zircon-type HfO4Si, point defect N_i / HSE06 hybrid DFT (remark: a lower state may be missing; the host's gap may be too narrow; this method missed its lab check) / transition level above valence band (0/-1): 3.13 eV / transition level below conduction band (0/-1): 4.12 eV / transition level above valence band (-1/-3): 4.85 eV / transition level below conduction band (-1/-3): 2.40 eV
AlAs8Ga7 in F-43m, point defect Pd_Al, chemically ordered alloy / r2SCAN with HSE06 band edges (remark: spin-orbit coupling matters here, and is left out; less sure for a partly filled d or f shell; a charge may not be stable; a lower state may be missing) / transition level above valence band (-1/-2): 1.20 eV / transition level below conduction band (-1/-2): 0.28 eV
zinc-blende BP in F-43m, point defect Ar_i / DD-RSH-CAM (remark: the carriers may be the host's own; a lower state may be missing; this method missed its lab check) / transition level above valence band (+1/0): 0.73 eV / transition level below conduction band (+1/0): 1.22 eV
Al7InN8 in Cm, aluminum-site vanadium, ordered-alloy cell, site 4b, N coordination number 4, mean interatomic distance to these N atoms 1.90 Å / DD-RSH-CAM (remark: less sure for a partly filled d or f shell; this method missed its lab check) / transition level above valence band (+2/+1): 1.19 eV / transition level below conduction band (+2/+1): 4.03 eV / transition level above valence band (+1/0): 2.17 eV / transition level below conduction band (+1/0): 3.05 eV / transition level above valence band (0/-1): 4.77 eV / transition level below conduction band (0/-1): 0.45 eV